First-principles data

| Compound | Space group | Case | Theory | Remark | Result |
|---|---|---|---|---|---|
| otherwise H-covered GaN(000-1) | - | reaction C2H5* + H* → C2H6(g) (recombinative desorption) at two neighbouring top atoms (N-C2H5 and N-H), H on three top atoms in four, 1.05 nm² cell | r2SCAN+rVV10 | its electronic state is in doubt | Bader charge of the reacting H atom at the transition state 0.23 e; Bader charge of the reacting C atom at the transition state -0.08 e |
| polar orthorhombic hafnium oxide | Pca2₁ | V_O–F_O complex, charge 0, spin 1/2, on the O site with 3 Hf at a mean 2.10 Å and the O site with 4 Hf at a mean 2.18 Å, about C1 symmetry, nucleus: F with 3 Hf at 2.13 to 2.33 Å, part of the defect, 2.33 Å from the atom with the most spin | r2SCAN on HSE06 geometries | the electron may be partly the host's own | net spin on the atom (in its Voronoi cell) 0.052 electrons |
| amorphous SiO2 with 4.1 OH per nm² | - | C atom (in a molecule with no bond to the surface; bonded to N and 3 C) of intact adsorbed tBuNH2, coverage 0.69 per nm² | HSE06 ΔSCF on r2SCAN+rVV10 geometries | its lab check passed, but had no case like this; one small patch, and a learned potential made the glass; the surface is metastable, as it has a lower form; at best metastable, as a reacted form is lower | core-level C 1s binding energy (from the vacuum level of the adsorbate-free surface, calibrated to one measured line) 291.52 eV |
| reaction Co(iPr-dad)2* → Co(CH3CH(CH3)NCHCNCH(CH3)CH3)(iPr-dad)* + H* on Co/Si-terminated CoSi(100) precovered with 0.6 iPr-dad per nm² | - | 1.56 nm² cell, iPr-dad: 1,4-diisopropyl-1,4-diazabutadiene | r2SCAN+rVV10//rev-vdW-DF2 | the same calculation in rev-vdW-DF2 missed its lab check on clean surfaces' barriers; the energy of spin polarization is rev-vdW-DF2's; any barrier to entering the layer is left out; the slab's lower magnetic state isn't used | energy of the transition state relative to the gas-phase reactant -0.89 eV |
| 4H-silicon carbide | - | Al_C defect, C(k) site, total magnetization 1 μ_B (q = +4) and 2 μ_B (q = +3) | DFT-HSE06 | it has rearranged away from the named sites; the spin is unsure | transition level above valence band (+4/+3) 0.37 eV; transition level below conduction band (+4/+3) 2.77 eV |
| the reaction Mo(PhMe)2* → Mo(cyclo[C(CH2)CHCHCHCHCH])(PhMe)* + H* on Mo(110) precovered with 9.1 H per nm² | - | 1.75 nm² cell | RPBE//rev-vdW-DF2 | the reactant is unbound in this method, so this means little | activation barrier from the adsorbed reactant 0.30 eV |
| alpha-Al2O3 | R-3c | Hg on Al's site, charge +2, spin 1/2, about C1 symmetry, nucleus: Al with 6 O at 1.84 to 1.99 Å, 1.87 Å from the atom with the most spin | DD-PBE0 on HSE06 geometries | - | quadrupole coupling eQVzz/h of ²⁷Al -1.75 MHz; net spin on the atom (in its Voronoi cell) -0.002 electrons |
| amorphous mixed oxide of indium, gallium and zinc in the atomic proportions 5:1:3 | - | In atom (bonded to 5 O; to 6 O without the defect; 2.47 Å from the defect) at an O vacancy (charge +2; the missing O was bonded to 3 In and 1 Zn; nearest metals Zn at 2.1 Å, In at 2.5 Å, In at 2.6 Å, In at 2.8 Å and Zn at 3.1 Å) | DFT-r2SCAN | such values missed their lab check, which had only other elements; a learned potential made the glass; includes a lasting rearrangement of the glass | quadrupole coupling C_Q of ¹¹⁵In -219 MHz; field-gradient asymmetry η 0.59 |
| complexation of aqueous [RuO(OH)₄] by C₂H₄O₂ to form [RuO₂(C₂H₃O₂)(OH)(H₂O)] with loss of H₂O | - | ligand, in any protonation state: acetate | r2SCAN-D4/SMD//B3LYP-D4 with 12 explicit outer waters | not checked against measurements, and ωB97M-V/SMD's mean absolute error on binding constants is 2.5 log units; a structure keeps a stray imaginary mode | log10 of the equilibrium constant at 25 °C 3.7 |
| monoclinic ZrO₂(001) hydroxylated to 7.5 bridging OH/nm² | - | reaction O-H* + InMe3 → O-InMe2* + CH4 (first ligand exchange), 1.07 nm² supercell | r2SCAN+rVV10 | not checked against measurements | adsorption energy before reaction (negative if bound) -1.17 eV; reaction energy (from the separated reactants to the separated products) -2.08 eV; reaction energy (from the separated reactants to the separated products, at the best site found) -2.16 eV; reaction energy (from the separated reactants to the adsorbed products, before desorption) -2.33 eV; desorption energy of the gaseous product 0.26 eV |
| adsorbate-free Ir(111) surface | - | ordered monolayer of the phosphonic acid C6H7O3P (R-PO(OH)2 → RPO3* + H2, R = phenyl), 5.24 molecules per square nanometre, with 2 in the computational cell | BEEF-vdW on rev-vdW-DF2 geometries | not checked against measurements; a thicker slab probably binds a little more strongly | reaction energy per molecule (from the uncoated surface and the gas, negative if favourable) -0.49 eV |
| reaction Ni(CH2CHCH2)(Cp)* → Ni(Cp)* + CH2CHCH2* on Al/Ni-terminated NiAl(110) precovered with 12.8 Al per nm² | - | surface cell area 0.94 nm² | harmonic transition-state theory on r2SCAN+rVV10//rev-vdW-DF2 | the same calculation in rev-vdW-DF2 missed its lab check on clean surfaces' barriers; the surface itself rearranges; the barrier may be far too high, as the path may not begin at the reactant's lowest pose; may be too fast, as any rise to the separated fragments isn't counted | log10 of the forward rate constant in s⁻¹ (200 °C) -5.5; log10 of the forward rate constant in s⁻¹ (300 °C) -2.2; log10 of the forward rate constant in s⁻¹ (400 °C) 0.1 |
| diamond-cubic Ge | Fd-3m | S on Ge's site next to interstitial O, at the measured lattice, charge +1, spin 1/2, about C1 symmetry, nucleus: S with 3 Ge at 2.34 to 2.47 Å, part of the defect, 2.88 Å from the atom with the most spin | DD-PBE0 on HSE06 geometries | - | quadrupole coupling eQVzz/h of ³³S 13.5 MHz; net spin on the atom (in its Voronoi cell) 0.072 electrons |
| vacant arsenic site near the boundary between the HfO₂ overlayer and gallium-terminated GaAs(001) | - | 1.8 Å into the GaAs from interface 1, the upper cation-terminated (001) face of GaAs against HfO₂, site bonded to 4 Ga | DFT-r2SCAN | one site in one model; a metastable level in HSE06; the same calculation in HSE06 missed its lab check | transition level above valence band of GaAs (+3/+2) 0.12 eV |
| missing O atom near the interface of amorphous HfO₂ with amorphous SiO₂ | - | at a depth of 2.7 Å in amorphous HfO₂ from interface 1 | DFT-HSE06 | one site in one model; includes a wider rearrangement of the stack; a lower structure may be missing; this method missed its lab check | transition level above valence band of amorphous HfO2 (+2/+1) 4.07 eV |
| bare W(110) slab | - | C atom (in C8H10O2Ru; bonded to 3 H and C; one of 2 alike) of the adsorbed product of the step Ru(dmbd)(CO)3 → Ru(dmbd)(CO)2* + CO* (dmbd = 2,3-dimethylbutadiene), adsorption density 0.88 nm⁻² | PBEsol ΔSCF on r2SCAN+rVV10 geometries | not checked against measurements; the product may have lower forms | core-level C 1s binding-energy shift (relative to C bonded to 3 H and C in gaseous Ru(dmbd)(CO)3, after adding the adsorbate-free surface's work function) -1.48 eV |
| amorphous oxide of In and Zn in the atomic ratio 1:1 | - | In atom (bonded to 6 O; 3.82 Å from the defect) at an O vacancy holding two H (charge +2; as one H on metal and a hydroxyl; the missing O was bonded to 2 In and 2 Zn; nearest metals Zn at 1.9 Å, In at 2.1 Å, Zn at 2.6 Å, In at 3.0 Å and In at 3.6 Å) | DFT-r2SCAN | such values missed their lab check, which had only other elements; a learned potential made the glass; the sign means little, as η is near 1 | quadrupole coupling C_Q of ¹¹⁵In 147 MHz; field-gradient asymmetry η 0.91 |
| a single Sb adatom on Si(111), with one H on each top Si atom | - | - | transition-state theory on rev-vdW-DF2 | the same calculation in r2SCAN+rVV10 missed its lab check on barriers; the search for paths was incomplete; it has partly or wholly broken a bond of the surface; the prefactor is assumed, and may be tenfold off | rate per path of hopping in the easiest direction (25 °C) 2.1e-13 s⁻¹; rate per path of hopping in the easiest direction (100 °C) 3.4e-08 s⁻¹; rate per path of hopping in the easiest direction (250 °C) 0.033 s⁻¹; rate per path of hopping in the easiest direction (400 °C) 73 s⁻¹ |
| H/Ru(0001) (1 ML, fcc hollow) | - | N atom (in a molecule with no bond to the surface; bonded to 2 C and Si) of intact adsorbed SiMe3(NMe2), adsorption density 0.99 nm⁻² | r2SCAN on r2SCAN+rVV10 geometries | - | Bader charge of N (ground state) -1.49 e |
| amorphous mixed oxide of indium, gallium and zinc in the atomic proportions 4:2:3 | - | In atom (with a share of the trapped electrons; neighbours O at 2.13, 2.20, 2.20 and 2.52 Å; nearest metal In at 2.96 Å; 4.1 Å from the defect) at an O vacancy holding one H (charge -1; as H on metal; the missing O was bonded to 1 In, 1 Ga and 1 Zn; nearest metals Ga at 1.8 Å, Zn at 2.5 Å, In at 2.6 Å, Zn at 3.0 Å and In at 3.5 Å) | HSE06 ΔSCF on r2SCAN geometries | not checked against measurements; a learned potential made the glass; it may ionize in a larger cell; metals trap two of the electrons, and in HSE06 such forms are almost never as stable as charge +1; without the cell's charged background, about 0.2 eV higher per unit of positive charge | core-level In 3d binding-energy shift (relative to its element's mean in the defect-free film) -0.73 eV |
| ordered In₀.₂₅Al₀.₇₅P | P4̄3m | La_Al defect, chemically ordered alloy | r2SCAN with HSE06 band edges | - | highest stable charge 1 e; lowest stable charge 0.00 e |
| TiO2 | P42/mnm | rutile-type structure, in tension along [100], other stresses relaxed | DFT-PBEsol | not checked against measurements; in r2SCAN an instability sets in before the peak | engineering tensile strain at the peak stress 27.5 % |
| Ga-doped monoclinic Hf₀.₅Zr₀.₅O₂ (P21/c) with Ga on 12.5% of cation sites and charge-compensating vacancies on 3.12% of O sites | - | on a (111) polar-phase template at 0% epitaxial strain, in its own energetically favored orientation, one Hf₁₄Zr₁₄Ga₄O₆₂ quasirandom configuration | DFT-PBEsol | not checked against measurements; the monoclinic phase is strongly distorted | energy relative to the polar Pca21 film 17.3 meV per formula unit |
| amorphous oxide of Ga and Zn in the atomic ratio 1:1 | - | O atom (of a hydroxyl; neighbours Ga at 1.88 Å (which has 4 O), Zn at 1.99 Å (4 O); H at 0.985 Å; 0.99 Å from the defect) at interstitial H (charge -1; as a hydroxyl; nearest metals Zn at 2.4 Å, Ga at 2.5 Å, Ga at 2.6 Å, Zn at 2.6 Å and Ga at 2.9 Å) | LAK ΔSCF on r2SCAN geometries | a learned potential made the glass; metals trap two of the electrons; without the cell's charged background, about 0.2 eV higher per unit of positive charge | core-level O 1s binding-energy shift (relative to its element's mean in the defect-free film) 1.12 eV |
| bare rhodium (111) substrate | - | band of the antisymmetric deformation of CH3 bonded to Al and Rh (mixed with the antisymmetric deformation of CH3 bonded to Al; the higher in wavenumber of 2 such; one mode per cell) at the reacting site before the step Cl* + AlMe2* → AlMe2Cl (earlier: AlMe2Cl monomer dissociates at its bond to Cl), cell area 1.0 nm² | rev-vdW-DF2 | not checked against measurements | infrared intensity (per cell, field normal to the surface) 0.0 km/mol |
| Al on Hf's site near the interface of amorphous HfO2 on amorphous Al2O3 | - | 5.5 Å into the amorphous HfO2 from interface 2, at a site bonded to 6 O | TASK | one site in one model; the glass itself may hold the carrier; involves a charge at which the stack's own anions bond to each other; the same calculation in HSE06 missed its lab check | transition level above valence band of amorphous HfO2 (+1/-1) 0.19 eV |
| amorphous mixed oxide of indium, gallium and zinc in the atomic proportions 2:2:1 | - | O atom (of a hydroxyl; neighbours Zn at 1.99 Å (which has 4 O), In at 2.15 Å (6 O); H at 0.986 Å; 0.99 Å from the defect) at interstitial H (charge +1; as a hydroxyl; nearest metals Zn at 2.3 Å, Zn at 2.5 Å, In at 2.7 Å, Ga at 2.9 Å and Ga at 3.0 Å), 1 eV broadening, energies calibrated against the measured ZnO peak | LAK with a full core hole on r2SCAN geometries | not checked against measurements; a learned potential made the glass; includes a lasting rearrangement of the glass | peak cross-section of the O K-edge absorption (1st of 2 peaks) 1.04 Mb; peak cross-section of the O K-edge absorption (2nd of 2 peaks) 1.42 Mb |
| bixbyite yttrium oxide | - | Zr_Y–Si_Y complex, charge -1, C1 symmetry, local vibrational mode: the highest of 2 found about its light atoms, mainly a stretch of O-Si | PBEsol at r2SCAN's lattice | its lab check passed, but had no case like this | harmonic wavenumber 714 cm-1 |
| YAG (YAG) | - | Au_Al defect, substitutional on Wyckoff letter d (multiplicity 24), surrounded by 4 oxygen atoms averaging 1.77 Å away | DD-RSH-CAM | this charge state isn't settled | distance from the Au atom to its nearest neighbour, O (charge -1) 1.97 Å; displacement of the Au atom from the lattice site (charge -1) 0.56 Å; distance from the Au atom to its nearest neighbour, O (charge -2) 1.99 Å; displacement of the Au atom from the lattice site (charge -2) 0.58 Å |
| Pca2_1 Hf₀.₅Zr₀.₅O₂:(Gd,Ti) with 6.25% Gd and 3.12% Ti on the cation sublattice and 1.56% charge-compensating V_O on the O sublattice | - | 0 GPa, Zr₁₅Hf₁₄Gd₂TiO₆₃ quasirandom supercell, single configuration, single domain, 1-axis on the long axis, 3-axis on the polarization vector as defined from cubic fluorite | r2SCAN+rVV10 | not checked against measurements | elastic constant C11 362 GPa; elastic constant C22 386 GPa; elastic constant C33 384 GPa; elastic constant C23 130 GPa; elastic constant C13 116 GPa; elastic constant C12 146 GPa |
| bare (010) face of beta-Ga₂O₃ | - | surface Ga atom (bonded to 3 O, and to F of the adsorbate; 0.1 Å below the adsorbate-free surface's top heavy atom; Ga-O 1.80 to 1.88 Å, Ga-adsorbate F 1.89 Å) beside reacted HF (split into F (on Ga) and H (on O)), adsorption density 0.73 nm⁻² | PBEsol ΔSCF on r2SCAN+rVV10 geometries | its lab check passed, but had no case like this; the surface is metastable, as it has a lower form; other products may be lower | core-level Ga 2p3/2 binding-energy shift (relative to the substrate's own line) 1.04 eV |
| amorphous In-Ga oxide (In:Ga = 1:2) | - | Ga atom (bonded to 4 O and 1 H; to 4 O without the defect; 1.79 Å from the defect) at an O vacancy holding one H (charge +1; as H on metal; the missing O was bonded to 1 In and 3 Ga; nearest metals Ga at 1.9 Å, Ga at 1.9 Å, Ga at 2.4 Å, In at 2.7 Å and Ga at 3.2 Å) | DFT-r2SCAN | such values missed their lab check; a learned potential made the glass | quadrupole coupling C_Q of ⁷¹Ga 12.8 MHz; field-gradient asymmetry η 0.86 |